First-principles data

## gamma-nickel(II) orthosilicate, Fe at the Ni position, site fraction 1/8
PBEsol+DMFT results
largest paramagnetic-state d-shell local moment at long times: 3.825 μB
largest instantaneous d-shell magnetic moment: 3.847 μB

## 2H-CrS2 [P63/mmc], neutral Cr vacancy, 24-atom cell
PBEsol+DMFT results
largest paramagnetic-state d-shell local moment at long times: 0.763 μB
largest instantaneous d-shell magnetic moment: 2.041 μB

## MnSnSb2O8 [Cmmm], neutral Sn-on-Sb antisite, 24-atom cell
PBEsol+DMFT results
remark: not the ground state
largest paramagnetic-state d-shell local moment at long times: 4.794 μB
largest instantaneous d-shell magnetic moment: 4.815 μB

## tetragonal Ag1 Ni1 Pt4 (1 1 0) [P4/mmm], d_slab = 5.8 Å
PBEsol+DMFT results
largest paramagnetic-state d-shell local moment at long times: 0.484 μB
largest instantaneous d-shell magnetic moment: 1.078 μB
quasiparticle mass enhancement 1/Z: 1.327

## Ti2MnIr2CoAl2 [P-4m2]
PBEsol+DMFT results
largest paramagnetic-state d-shell local moment at long times: 0.563 μB
largest instantaneous d-shell magnetic moment: 1.950 μB

## Ru2CoNi2Al5 [P4/mmm]
PBEsol+DMFT results
largest paramagnetic-state d-shell local moment at long times: 0.279 μB
largest instantaneous d-shell magnetic moment: 1.365 μB
quasiparticle mass enhancement 1/Z: 1.341

## HfFeIr2CoNiGa2 [I212121]
PBEsol+DMFT results
largest paramagnetic-state d-shell local moment at long times: 2.412 μB
largest instantaneous d-shell magnetic moment: 2.656 μB

## MnIr3 [P-6m2], (11-20) surface, 5.4 Å film
PBEsol+DMFT results
largest paramagnetic-state d-shell local moment at long times: 3.569 μB
largest instantaneous d-shell magnetic moment: 3.733 μB